Calculated properties

WC predicts that Ag1 Ni1 Pd6 [P4/mmm, #123] (ε_[001] = +0.5%, uniaxial) has a mean density of states in a window of roughly ±0.2 eV centred on E_F of 1.515 states/eV per atom, a degree of spin polarisation around E_F of -40.03 % and a highest spin magnetic moment among all atomic sites of 0.788 μB.

HSEsol gives As4 Ca1 [P21/c, #14] a theoretical band gap E_g of 1.04 eV.

DFT (r2SCAN) gives palladium silicide [P-62m, #189] a formation energy from the elements of -0.69 eV per atom. Experiment gives it a formation enthalpy of -240 kJ/mol (298 K).

DFT (PBEsol) gives Cu2NiSnO4 [P2/m] (spins 90° spiral) a theoretical band gap E_g of 0.20 eV.

SCAN gives Al1 C2 Ge1 Ti4 [P-6m2, #187] a mean density of states in a window of roughly ±0.2 eV centred on E_F of 0.371 states/eV per atom.

DFT (r2SCAN) gives bismuth manganite [R3m, #160] a mean atomic volume of 12.6 Å3/atom.

DFT (PBEsol) predicts that Hf2CSe MAX phase has a mean density of states in a window of roughly ±0.2 eV centred on E_F of 0.166 states/eV per atom.

DFT (PBEsol) predicts that Cr1 Ga2 Ir2 Ni1 Ti2 [P-4m2, #115] has a mean atomic volume of 13.4 Å3/atom.

DFT (r2SCAN) predicts that Ag3 F6 Rb1 [Cmmm, #65] has a mean atomic volume of 16.8 Å3/atom.

hybrid DFT (HSE06) predicts that InMnGaF6 [P312] has a highest spin magnetic moment among all atomic sites of 4.646 μB.

DFT (r2SCAN) gives Bi1 Fr1 K1 Na1 [P-3m1, #164] a formation energy from the elements of -0.50 eV per atom.

DFT (PBEsol) predicts that Co3 Fe2 Zn1 [P-3m1, #164] has a crystallographic density D_x of 8.899 g/cm³, an average nearest-neighbor distance of 2.399 Å, a lattice parameter along the a axis of 3.960 Å, a c lattice constant of 9.727 Å and an average distance from the Zn site to its 8 nearest neighbors of 2.442 Å.